First-principles data

Cu [Fm-3m], Mg-F pair (Mg on Cu's site and F on Cu's site), 108-site supercell
functional: RPBE on rescaled r2SCAN geometries
remark: not checked against measurements; only an order of magnitude, with no vibrational entropy
log₁₀ K_pair at 100 °C (dilute-limit equilibrium ratio of pair concentration to the product of isolated-solute concentrations, all per host atom): 9.3
log₁₀ K_pair at 400 °C (dilute-limit equilibrium ratio of pair concentration to the product of isolated-solute concentrations, all per host atom): 5.0

cubic Al [Fm-3m], pair of substitutional copper atoms on the Al sublattice, 108-atom host supercell
functional: r2SCAN
remark: not checked against measurements; may not be converged with the k-mesh; only an order of magnitude, with no vibrational entropy
log₁₀ K_pair at 100 °C (dilute-limit equilibrium ratio of pair concentration to the product of isolated-solute concentrations, all per host atom): 1.5
log₁₀ K_pair at 400 °C (dilute-limit equilibrium ratio of pair concentration to the product of isolated-solute concentrations, all per host atom): 1.2